InGaAsSb in R3m by DFT (PBEsol) => lowest Γ-point phonon frequency excluding acoustic modes (imaginary reported as negative) 42.32 cm-1
Y4AgHg2In in R-3m by r2SCAN+SOC => electronic density of states near the Fermi level (within about 0.2 eV) 0.730 states/eV per atom
BaHgF2Cl2 in R-3m by HSE06@PBE => computed energy gap 4.52 eV
SnPtSe4 in C2/m, biaxially strained by +1.2% in the (100) plane by PBE+D3(BJ) => unit cell dimension a 12.58 angstrom, b lattice parameter 3.856 angstrom, lattice constant c 6.657 angstrom, mass density 7.611 g/cm3, nearest-neighbor distance averaged over all atoms 2.570 angstrom, minimum first-shell distance around Se 2.525 angstrom